First-principles data

Experiment gives GeAsSe (Pnna) a density of 5.03 g/cm³ (X-ray density, X-ray diffraction).
Q: What does r2SCAN+D4 give for GeAsSe (Pnna, #52)?
A: The D_calc is 4.83 g/cm^3 and the decomposition energy (negative if stable) is -23 meV/atom.

Task: estimate the DFT (PBEsol) result for the Sc2Hg2O(110) surface (Fd-3m, #227).
Answer: E_vac − EF 3.14 eV

Q: What does r2SCAN, intrinsic part, bands filled at 300 K give for HfTa5C3 (P31m, #157)?
A: The spin Hall conductivity (r2SCAN) is -795 ħ/e S/cm and the r²SCAN intrinsic SHC for a spin current polarized along its flow direction is 170 ħ/e S/cm.

Q: What does HSE06 hybrid DFT give for TiSi31C32 (P-43m, #215)?
A: The atomic volume is 10.4 Å³/atom.